DFT results

HSE06+D3 gives SiIBr$_2$ (space group C2/m) (keeping the GeIBr$_2$ lattice) an avg. NN distance r$_{NN}$ of 2.260 angstrom and a ⟨d⟩ from the Si site to its 4 NNs of 2.295 angstrom.
PBEsol predicts that CoRuAl (space group P3m1) (keeping the CoAgAl lattice) has an avg. NN distance r$_{NN}$ of 2.578 angstrom and a ⟨d⟩ from the Ru site to its 12 NNs of 2.707 angstrom.
HSE06 predicts that thortveitite-type In$_2$Ge$_2$O$_7$ ((100) in-plane biaxial strain of -2.4%) (remark: doubtful: two programs disagree under PBEsol) has an avg. NN distance r$_{NN}$ of 1.802 angstrom, a shortest bond length from O to its first coordination sphere of 1.719 angstrom and a distance from oxygen to the furthest atom in its first coordination sphere of 1.741 angstrom.
HSE06 predicts that Ga$_6$AlPSb$_6$ (space group Imm2) ((001)-plane biaxial strain: -3%, cell clamped out of plane) has an avg. NN distance r$_{NN}$ of 2.525 angstrom, a shortest bond length from P to its first coordination sphere of 2.357 angstrom and a distance from phosphorus to the furthest atom in its first coordination sphere of 2.423 angstrom.
r2SCAN+D3(BJ) predicts that 1T-NbSe$_2$ (space group P$\bar{3}$m1) (+2.4% strain along the [11$\bar{2}$0] axis, no transverse cell relaxation) has an avg. NN distance r$_{NN}$ of 2.599 angstrom, a shortest bond length from Nb to its first coordination sphere of 2.599 angstrom and a distance from niobium to the furthest atom in its first coordination sphere of 2.611 angstrom.
PBEsol gives La$_3$Mg$_4$Y (space group P4/mmm) (keeping the Sr$_3$Mg$_4$Y lattice) an avg. NN distance r$_{NN}$ of 3.471 angstrom and a ⟨d⟩ from the La site to its 14 NNs of 3.750 angstrom.
r²SCAN gives Nb$_3$PdO$_8$ (space group Cm) (keeping the Nb$_3$NiO$_8$ lattice) an avg. NN distance r$_{NN}$ of 1.909 angstrom and a ⟨d⟩ from the Pd site to its 6 NNs of 2.211 angstrom.
r²SCAN gives Mo$_2$GaC (space group P$\bar{6}$m2) (strained +2.25% in shear between [1$\bar{1}$00] and [11$\bar{2}$0]) an avg. NN distance r$_{NN}$ of 2.313 angstrom, a shortest bond length from Mo to its first coordination sphere of 2.168 angstrom and a distance from molybdenum to the furthest atom in its first coordination sphere of 2.175 angstrom.
r²SCAN gives a sheet of BiOI (+1.5% biaxial strain in its plane) an avg. NN distance r$_{NN}$ of 2.711 angstrom, a thickness excluding van der Waals radii of 6.076 angstrom, a shortest bond length from Bi to its first coordination sphere of 2.361 angstrom and a distance from bismuth to the furthest atom in its first coordination sphere of 2.361 angstrom.
HSE06 predicts that Lu$_3$Cu$_3$SeS$_5$ (space group P31m) (strained +3% in shear between [1$\bar{1}$00] and [11$\bar{2}$0]) has an avg. NN distance r$_{NN}$ of 2.410 angstrom, a shortest bond length from S to its first coordination sphere of 2.300 angstrom and a distance from sulfur to the furthest atom in its first coordination sphere of 2.370 angstrom.
r²SCAN gives Cu2RhAl3 (space group P4/mmm) (on the lattice of Ru2RhAl3) an avg. NN distance r$_{NN}$ of 2.575 angstrom and a ⟨d⟩ from the Cu site to its 8 NNs of 2.585 angstrom.
HSE06 gives Li$_2$SrGeS$_3$Se (space group Cm) (keeping the Li$_2$BaGeS$_3$Se lattice) an avg. NN distance r$_{NN}$ of 2.421 angstrom and a ⟨d⟩ from the Sr site to its 8 NNs of 3.279 angstrom.
r²SCAN predicts that Ti$_3$Mo$_2$Cu (space group P$\bar{3}$m1) (keeping the Ti$_3$Ni$_2$Cu lattice) has an avg. NN distance r$_{NN}$ of 2.566 angstrom and a ⟨d⟩ from the Mo site to its 11 NNs of 2.705 angstrom.
r²SCAN predicts that CaAg$_5$AlGa (space group Cmcm) (keeping the CaPd$_5$AlGa lattice) has an avg. NN distance r$_{NN}$ of 2.705 angstrom and an average first-shell bond length around the Ag site of 2.875 angstrom.
HSE06 gives BaSiOSe2 (space group P212121) (on the lattice of SrSiOSe2) an avg. NN distance r$_{NN}$ of 2.086 angstrom and an average first-shell bond length around the Ba site of 2.683 angstrom.
PBEsol predicts that Co4Pd (space group I4/mmm) (+1.5% biaxial strain in the (100) plane, other dimensions held) has an avg. NN distance r$_{NN}$ of 2.460 angstrom, a shortest bond length from Co to its first coordination sphere of 2.434 angstrom and a distance from cobalt to the furthest atom in its first coordination sphere of 2.661 angstrom.
r²SCAN predicts that TaWV$_2$C$_4$ (space group C2/m) (keeping the ZrWV$_2$C$_4$ lattice) has an avg. NN distance r$_{NN}$ of 2.114 angstrom and a ⟨d⟩ from the Ta site to its 6 NNs of 2.209 angstrom.
r²SCAN predicts that In$_7$NAs$_3$Bi$_3$ (space group R3m) (keeping the In$_7$NAs$_3$Sb$_3$ lattice) has an avg. NN distance r$_{NN}$ of 2.587 angstrom and a ⟨d⟩ from the Bi site to its 4 NNs of 2.816 angstrom.
r2SCAN+D3(BJ) predicts that Ti$_3$S$_4$Te$_2$ (space group C2/m) (keeping the Hf$_3$S$_4$Te$_2$ lattice) has an avg. NN distance r$_{NN}$ of 2.486 angstrom and an average first-shell bond length around the Ti site of 2.547 angstrom.
r²SCAN predicts that MoReIrGe (space group F$\bar{4}$3m) (keeping the MoMnIrGe lattice) has an avg. NN distance r$_{NN}$ of 2.633 angstrom and a ⟨d⟩ from the Re site to its 8 NNs of 2.633 angstrom.
r²SCAN predicts that Ni$_5$In$_3$ (space group Cmmm) ((010)-plane biaxial strain: +1.6%, cell clamped out of plane) has an avg. NN distance r$_{NN}$ of 2.621 angstrom, a shortest bond length from Ni to its first coordination sphere of 2.587 angstrom and a distance from nickel to the furthest atom in its first coordination sphere of 2.849 angstrom.
PBEsol gives LaRh2Si2 (space group #139) (using the URh2Si2 cell parameters) an avg. NN distance r$_{NN}$ of 2.494 angstrom and a ⟨d⟩ from the La site to its 16 NNs of 3.128 angstrom.
PBEsol predicts that Ti$_3$Cu$_5$ (space group Cmmm) (keeping the Ti$_3$Co$_5$ lattice) has an avg. NN distance r$_{NN}$ of 2.454 angstrom and an average first-shell bond length around the Cu site of 2.577 angstrom.
HSE06 predicts that Sc2S3 (space group Fddd) (+2.4% biaxial strain in the (001) plane, other dimensions held) has an avg. NN distance r$_{NN}$ of 2.566 angstrom, a shortest bond length from Sc to its first coordination sphere of 2.563 angstrom and a distance from scandium to the furthest atom in its first coordination sphere of 2.669 angstrom.